Simulation summary

- Nb2W3C2N3 (P3m1): DFT (PBEsol) C33 816.6 GPa, C44 225.2 GPa, ν_VRH 0.233, longitudinal sound speed in the polycrystalline material 7.357 km/s, transverse elastic wave velocity in the polycrystal 4.341 km/s, Debye temperature (elastic) 655.4 K
- Cs5AuO2Te (P4/mmm): DFT (LDA) C33 55.83 GPa, C44 5.68 GPa, ν_VRH 0.335, longitudinal sound speed in the polycrystalline material 2.626 km/s, transverse elastic wave velocity in the polycrystal 1.308 km/s, Debye temperature (elastic) 133.1 K
- SrPt2Cu3 (P6/mmm): BEEF-vdW C33 199.2 GPa, C44 46.81 GPa, ν_VRH 0.309, longitudinal sound speed in the polycrystalline material 3.884 km/s, transverse elastic wave velocity in the polycrystal 2.041 km/s, Debye temperature (elastic) 259.9 K
- ordered Mg0.8Zn0.2Se (I-4m2): WC C33 66.97 GPa, C44 23.33 GPa, ν_VRH 0.356, longitudinal sound speed in the polycrystalline material 4.584 km/s, transverse elastic wave velocity in the polycrystal 2.169 km/s, Debye temperature (elastic) 246.1 K
- Sr-Ga-Al compound SrGa3Al4 (P4/mmm): hybrid DFT (HSE06) C33 122.1 GPa, C44 46.79 GPa, ν_VRH 0.253, longitudinal sound speed in the polycrystalline material 5.176 km/s, transverse elastic wave velocity in the polycrystal 2.975 km/s, Debye temperature (elastic) 359.7 K
- TiPtS2Se2 (P-3m1): rVV10 C33 37.49 GPa, C44 18.65 GPa, ν_VRH 0.239
- Sr-Ni-Zn-Al compound SrNiZnAl2 (I4mm): HSEsol C33 99.46 GPa, C44 40.79 GPa, ν_VRH 0.300, longitudinal sound speed in the polycrystalline material 4.885 km/s, transverse elastic wave velocity in the polycrystal 2.611 km/s, Debye temperature (elastic) 325.4 K
- MgIn2S4 (P-42m): BLYP C33 43.47 GPa, C44 23.73 GPa, ν_VRH 0.261, longitudinal sound speed in the polycrystalline material 4.115 km/s, transverse elastic wave velocity in the polycrystal 2.339 km/s, Debye temperature (elastic) 256.4 K
- zinc lanthanum sulfide Zn2LaS3 (P-3m1): hybrid DFT (HSE06) C33 157.8 GPa, C44 33.92 GPa, ν_VRH 0.319, longitudinal sound speed in the polycrystalline material 4.876 km/s, transverse elastic wave velocity in the polycrystal 2.512 km/s, Debye temperature (elastic) 311.9 K
- TiMo2Ru (I4/mmm): DFT (PBEsol) C33 439.0 GPa, C44 92.51 GPa, ν_VRH 0.311, longitudinal sound speed in the polycrystalline material 6.424 km/s, transverse elastic wave velocity in the polycrystal 3.364 km/s, Debye temperature (elastic) 456.4 K
- ordered Rb0.8K0.2H (R-3m): DFT (PBEsol) C33 23.60 GPa, C44 10.66 GPa, ν_VRH 0.205, longitudinal sound speed in the polycrystalline material 3.150 km/s, transverse elastic wave velocity in the polycrystal 1.918 km/s, Debye temperature (elastic) 215.2 K
- CaRu2GeAs (I4mm): DFT (PBEsol) C33 166.3 GPa, C44 51.72 GPa, intraband plasma frequency ωp (isotropic average) 3.689 eV, unscreened plasma energy in the basal plane 3.423 eV, bare c-axis plasma frequency ωp,c 4.170 eV, direction-averaged resistivity scaling figure of merit (ρ0λ) 15.88 10⁻¹⁶ Ω m²
- cobalt gallium germanide Co2Ga2Ge (P-3m1): hybrid DFT (HSE06) C33 310.5 GPa, C44 79.58 GPa, ν_VRH 0.295, longitudinal sound speed in the polycrystalline material 5.755 km/s, transverse elastic wave velocity in the polycrystal 3.104 km/s, Debye temperature (elastic) 437.0 K
- Ca2Zn2SiAs (P-6m2): DFT (r2SCAN) C33 69.67 GPa, C44 27.63 GPa, intraband plasma frequency ωp (isotropic average) 3.199 eV, unscreened plasma energy in the basal plane 3.631 eV, bare c-axis plasma frequency ωp,c 2.078 eV, direction-averaged resistivity scaling figure of merit (ρ0λ) 20.26 10⁻¹⁶ Ω m²
- Zr-Rh-In compound Zr4RhIn (P4/mmm): DFT (PBEsol) C33 131.0 GPa, C44 67.54 GPa, ν_VRH 0.343, longitudinal sound speed in the polycrystalline material 4.748 km/s, transverse elastic wave velocity in the polycrystal 2.322 km/s, Debye temperature (elastic) 283.9 K
- sodium gallium tin oxide NaGaSnO4 (I-4): DFT (LDA) (remark: doubtful: it relaxed to a cell whose proportions differ from the given one's by over 8%) C33 32.92 GPa, C44 18.50 GPa, ν_VRH 0.322, longitudinal sound speed in the polycrystalline material 3.772 km/s, transverse elastic wave velocity in the polycrystal 1.934 km/s, Debye temperature (elastic) 261.5 K
- titanium vanadium ruthenium silicide TiVRu2Si4 (P4/mmm): DFT (PBEsol) C33 313.3 GPa, C44 52.94 GPa, ν_VRH 0.362, longitudinal sound speed in the polycrystalline material 6.628 km/s, transverse elastic wave velocity in the polycrystal 3.085 km/s, Debye temperature (elastic) 441.6 K
- Mg2Zn3Al (R-3m): DFT (PBEsol) C33 105.7 GPa, C44 21.04 GPa, ν_VRH 0.350, longitudinal sound speed in the polycrystalline material 4.659 km/s, transverse elastic wave velocity in the polycrystal 2.239 km/s, Debye temperature (elastic) 293.7 K
- Nb-Ni compound Nb2Ni (I4/mcm): hybrid DFT (HSE06) C33 347.5 GPa, C44 69.21 GPa, maximum zone-centre vibrational frequency of the computational cell 336.1 1/cm, ν_VRH 0.369, longitudinal sound speed in the polycrystalline material 5.739 km/s, transverse elastic wave velocity in the polycrystal 2.612 km/s
- V3W2Al (P4/mmm): DFT (PBEsol) C33 323.3 GPa, C44 73.65 GPa, intraband plasma frequency ωp (isotropic average) 3.307 eV, unscreened plasma energy in the basal plane 3.474 eV, bare c-axis plasma frequency ωp,c 2.946 eV, direction-averaged resistivity scaling figure of merit (ρ0λ) 14.78 10⁻¹⁶ Ω m²
- ordered AlP0.4As0.4Sb0.2 (I-4m2): DFT (r2SCAN) C33 114.6 GPa, C44 55.82 GPa, ν_VRH 0.258, empirical Vickers hardness estimate 6.670 GPa, longitudinal sound speed in the polycrystalline material 6.342 km/s, transverse elastic wave velocity in the polycrystal 3.620 km/s
- W-Mo-Sn compound WMoSn (I4/mmm): hybrid DFT (HSE06) C33 300.7 GPa, C44 91.25 GPa, ν_VRH 0.250, longitudinal sound speed in the polycrystalline material 5.208 km/s, transverse elastic wave velocity in the polycrystal 3.006 km/s, Debye temperature (elastic) 375.9 K
- scandium titanium indium carbide ScTi2InC (P4/mmm): DFT (PBEsol) C33 286.8 GPa, C44 86.53 GPa, intraband plasma frequency ωp (isotropic average) 3.182 eV, unscreened plasma energy in the basal plane 3.078 eV, bare c-axis plasma frequency ωp,c 3.380 eV, direction-averaged resistivity scaling figure of merit (ρ0λ) 15.28 10⁻¹⁶ Ω m²
- Ta-Mo compound Ta5Mo (P-3m1): DFT (PBEsol) C33 301.0 GPa, C44 76.97 GPa, ν_VRH 0.354, longitudinal sound speed in the polycrystalline material 4.395 km/s, transverse elastic wave velocity in the polycrystal 2.090 km/s, Debye temperature (elastic) 271.1 K